(001)-oriented Al2Zr3O surface [No. 213], 3.7 Å film by r2SCAN meta-GGA -> workfunction 3.37 eV
La4Ag3Cu [P4/mmm], (110) surface, 10.5 Å film by r2SCAN meta-GGA -> workfunction 2.83 eV
(100)-oriented AlIr2Mg2 surface [No. 71], 3.9 Å film by DFT (PBEsol) -> workfunction 4.46 eV
CsBH4, (001) film, about 14 Å thick (on the ordered crystal's own axes), with Br for the outermost H by BLYP -> workfunction 1.54 eV
(100)-oriented In2Au2La surface [No. 139], 6.5 Å film by vdW-DF2 -> workfunction 3.70 eV
(10-10)-oriented ordered In0.5Ga0.5O surface [No. 166], 4.3 Å film by r2SCAN+D4 (remark: doubtful) -> workfunction 4.94 eV
Nb3S4 [No. 164], free-standing 2D crystal, 2 layers by HSE03 -> workfunction 5.80 eV
(001)-oriented AgCa2N surface [No. 63], 7.3 Å film by vdW-DF-C09 (remark: doubtful) -> workfunction 2.18 eV